Calculations on Ca<sub>3</sub>SO<sub>6</sub> in R-3, No. 148 (on the lattice of Ca3SeO6) with LAK yield an electron band mass of 0.50 m_0. Calculations on Ru<sub>2</sub>Pt<sub>3</sub>Ag<sub>3</sub> in Pmm2, No. 25 with SevenNet-l3i5 (machine-learned potential) yield a mean atomic volume of 16.0 A^3/atom. Calculations on RbRhS<sub>2</sub> in R3m, No. 160 with HSE06 yield a calculated band gap E<sub>g</sub> of 2.23 eV. Calculations on ZrTi<sub>2</sub>Se<sub>6</sub> in P-31m, No. 162 with MS-PBEl (remark: doubtful: it includes the strain energy of another functional's geometry) yield an E<sub>form</sub> of -1.19 eV/atom.